Calculated properties

PET-OMat-S (machine-learned potential) gives Ga2Te3 (gallium(III) telluride) (space group P6_1, #169) a heat of formation of -0.32 eV/atom. Experimentally, Ga2Te3 (F-43m) has a formation enthalpy of -199 kJ/mol, or -0.4125 eV/atom (298 K, calorimetry).
PBEsol+D3(BJ) predicts that C6H9BrN2Se2 (space group C2/c, #15) (on the lattice of C6H9BrN2S2) (remark: doubtful) has a reciprocal of the direction-averaged inverse hole effective mass of 2.662 m₀.